Calculated properties

Calculations on the reaction O-Si(SiCl3)Cl2* + glycol → O-Si(SiCl3)Cl(OCH2CH2OH)* + HCl (co-reactant's ligand exchange; following O-H* + Si2Cl6 → O-Si(SiCl3)Cl2* + HCl; the grafted Si is bonded to one O of the surface; SiCl3 = trichlorosilyl) on (101)-oriented alpha-cristobalite SiO₂ with a silanol number of 4.9 OH/nm2 (all single silanols) (slab area 1.63 nm² per cell) with transition-state theory on HSE06-D3(BJ)//r²SCAN+rVV10 with a CCSD(T) cluster correction (remark: r2SCAN+rVV10 missed its lab check on barriers; a higher saddle may lie on the way) yield a log10 of the rate constant of crossing the barrier in s⁻¹ (from the adsorbed state, 300 °C) of 6.6 and a log10 of the rate constant of crossing the barrier in s⁻¹ (from the adsorbed state, 400 °C) of 7.5.
With transition-state theory on HSE06-D3(BJ)//r²SCAN+rVV10 with a ωB97M-V cluster correction, we obtain for the etch step (*N)2(*NH)TiF + HF(g) + H2O(g) → (*N)2TiF2···*NH2 + H2O(g) (HF adding across the Ti-N back bond (to *NH), with H2O as the proton's relay; Ti in place of the reacting Si atom) on β-Si3N4(0001) with 6.0 NH2 and 6.0 NH per nm² (1.50 nm² cell) (remark: r2SCAN+rVV10 missed its lab check on barriers; a lower path may exist) a log10 of the rate constant of crossing the barrier in s⁻¹ (from the adsorbed state, 25 °C) of -5.1, a log10 of the rate constant of crossing the barrier in s⁻¹ (from the adsorbed state, 250 °C) of 2.6 and a log10 of the rate constant of crossing the barrier in s⁻¹ (from the adsorbed state, 600 °C) of 6.8.
Calculations on the reaction GeH3CH3(g) → GeH2CH3* + H* (dissociative adsorption) at facing atoms of two dimer rows (bare Si and bare Si) on clean Si(001)-(2×1) surface (periodic surface cell, 2.36 nm²) with transition-state theory on r²SCAN+rVV10 (remark: this method missed its lab check on barriers; a state with two lone dangling bonds may have a lower, spin-polarized form; the saddle may be that of another motion) yield a log10 of the rate constant of crossing the barrier in s⁻¹ (from the adsorbed state, 1000 °C) of 11.7.
Calculations on the reaction GaCH3* → Ga* + CH3* (decomposition of an adsorbed fragment; the group's CH3 moves to a surface Ge atom that is two bonds from its site) bridging the two atoms of one dimer (Si and Si) on otherwise clean Si₀.₅Ge₀.₅(001)-2×1 with its in-plane lattice constant fixed to that of Si (strain −2.0%) (periodic surface cell, 2.36 nm²) with transition-state theory on r²SCAN+rVV10 (remark: this method missed its lab check on barriers; one random arrangement of the alloy; the surface rearranged as it relaxed) yield a log10 of the rate constant of crossing the barrier in s⁻¹ (from the start of the path, 400 °C) of 5.3, a log10 of the rate constant of crossing the barrier in s⁻¹ (from the start of the path, 600 °C) of 7.0, a log10 of the rate constant of crossing the barrier in s⁻¹ (from the start of the path, 800 °C) of 8.0 and a log10 of the rate constant of crossing the barrier in s⁻¹ (from the start of the path, 1000 °C) of 8.7.
Calculations on the reaction Ga(CH3)2* → GaCH3* + CH3* (decomposition of an adsorbed fragment; the group's CH3 moves to a surface Al atom that is three or more bonds from its site, and its Ga atom bonds to a surface N atom that is two bonds from its site) at two bonded surface atoms (Al-H and N-Ga(CH3)2) on otherwise uncovered (10-10) surface of AlN (periodic surface cell, 1.23 nm²) with transition-state theory on r²SCAN+rVV10 (remark: this method missed its lab check on barriers) yield a log10 of the rate constant of crossing the barrier in s⁻¹ (1100 °C) of 11.5, a log10 of the rate constant of crossing the barrier in s⁻¹ (1350 °C) of 11.6 and a log10 of the rate constant of crossing the barrier in s⁻¹ (1600 °C) of 11.7.
With transition-state theory on r²SCAN+rVV10, we obtain for the reaction OH* + H2S → SH* + H2O (surface group's replacement) on hydroxylated cubic bixbyite In₂O₃(111) with 3.4 bridging OH groups per nm² (periodic surface cell, 1.78 nm²) (remark: not checked against measurements; a barrierless path may exist; the product isn't quite the equation's; the saddle may be that of another motion) a log10 of the rate constant of crossing the barrier in s⁻¹ (from an intermediate, 100 °C) of 9.7, a log10 of the rate constant of crossing the barrier in s⁻¹ (from an intermediate, 200 °C) of 10.3, a log10 of the rate constant of crossing the barrier in s⁻¹ (from an intermediate, 300 °C) of 10.6 and a log10 of the rate constant of crossing the barrier in s⁻¹ (from an intermediate, 400 °C) of 10.8.
Calculations on the etch step (*Ge)2GeI2 → the surface without it + GeI2(g) (GeI2 leaving; once the site has reacted with 1 HI) on (2×1)-reconstructed Ge(100) surface with each dimer atom capped by a single H (supercell cross-section 1.28 nm²) with transition-state theory on RPBE//r²SCAN+rVV10 (remark: r2SCAN+rVV10 missed its lab check on barriers; the products lie above the transition state; the saddle may be that of another motion) yield a log10 of the rate constant of crossing the barrier in s⁻¹ (25 °C) of 5.6, a log10 of the rate constant of crossing the barrier in s⁻¹ (250 °C) of 9.2 and a log10 of the rate constant of crossing the barrier in s⁻¹ (600 °C) of 11.2.
With transition-state theory on rev-vdW-DF2//r²SCAN+rVV10, we obtain for the reaction O-Sn(iPr)(NMe2)2* + H2O → O-Sn(iPr)(NMe2)(OH)* + HNMe2 (co-reactant's ligand exchange; following O-H* + Sn(iPr)(NMe2)3 → O-Sn(iPr)(NMe2)2* + HNMe2; the grafted Sn is bonded to one O and one OH of the surface) on hydroxylated wurtzite ZnO(0001), with 5.6 bridging OH per nm² (1.08 nm² cell) (remark: r2SCAN+rVV10 missed its lab check on barriers; a higher saddle may lie on the way; a lower path may exist; the barrier may be largely the molecule's release from another site; the polar slab has an unscreened field) a log10 of the rate constant of crossing the barrier in s⁻¹ (from the adsorbed state, 400 °C) of 6.6.
With transition-state theory on HSE06-D3(BJ)//r²SCAN+rVV10, we obtain for the reaction O-H* + (O)2Zr(NMe2)2* → (O)3Zr(NMe2)* + HNMe2 (later ligand exchange; following O-H* + Zr(NMe2)4 → O-Zr(NMe2)3* + HNMe2 and then O-H* + O-Zr(NMe2)3* → (O)2Zr(NMe2)2* + HNMe2; the grafted Zr is bonded to three O of the surface) on hydroxylated monoclinic HfO2(001), with 7.6 bridging OH per nm² (1.06 nm² cell) (remark: r2SCAN+rVV10 missed its lab check on barriers; may be largely strain) a log10 of the rate constant of crossing the barrier in s⁻¹ (100 °C) of 4.7, a log10 of the rate constant of crossing the barrier in s⁻¹ (200 °C) of 6.6, a log10 of the rate constant of crossing the barrier in s⁻¹ (300 °C) of 7.8 and a log10 of the rate constant of crossing the barrier in s⁻¹ (400 °C) of 8.7.
Calculations on the reaction O-H* + Sn(tBu)(NMe2)3 → O-Sn(tBu)(NMe2)2* + HNMe2 (first ligand exchange) on hydroxylated α-Al₂O₃(0001) slab carrying 15.3 bridging OH groups per square nanometre (slab area 1.37 nm² per cell) with transition-state theory on r²SCAN+rVV10 (remark: this method missed its lab check on barriers; a lower path may exist) yield a log10 of the rate constant of crossing the barrier in s⁻¹ (from the adsorbed state, 100 °C) of 1.0, a log10 of the rate constant of crossing the barrier in s⁻¹ (from the adsorbed state, 200 °C) of 3.4, a log10 of the rate constant of crossing the barrier in s⁻¹ (from the adsorbed state, 300 °C) of 4.9 and a log10 of the rate constant of crossing the barrier in s⁻¹ (from the adsorbed state, 400 °C) of 6.0.
Calculations on the reaction O-H* + ZnEt2 → O-ZnEt* + C2H6 (first ligand exchange) on hydroxylated hexagonal La2O3(0001), with 10.0 OH per nm² (1.20 nm² cell) with transition-state theory on HSE06-D3(BJ)//r²SCAN+rVV10 (remark: r2SCAN+rVV10 missed its lab check on barriers) yield a log10 of the rate constant of crossing the barrier in s⁻¹ (from the adsorbed state, 100 °C) of 1.0, a log10 of the rate constant of crossing the barrier in s⁻¹ (from the adsorbed state, 200 °C) of 3.4, a log10 of the rate constant of crossing the barrier in s⁻¹ (from the adsorbed state, 300 °C) of 4.9 and a log10 of the rate constant of crossing the barrier in s⁻¹ (from the adsorbed state, 400 °C) of 5.9.
Calculations on the reaction AlMe3 → AlMe2* + Me* (dissociative adsorption) on bare GaAs(110) (1.35 nm² cell) with transition-state theory on HSE06-D3(BJ)//r²SCAN+rVV10 (remark: r2SCAN+rVV10 missed its lab check on barriers) yield a log10 of the rate constant of crossing the barrier in s⁻¹ (from the adsorbed state, 100 °C) of 9.4, a log10 of the rate constant of crossing the barrier in s⁻¹ (from the adsorbed state, 200 °C) of 10.1, a log10 of the rate constant of crossing the barrier in s⁻¹ (from the adsorbed state, 300 °C) of 10.6 and a log10 of the rate constant of crossing the barrier in s⁻¹ (from the adsorbed state, 400 °C) of 10.9.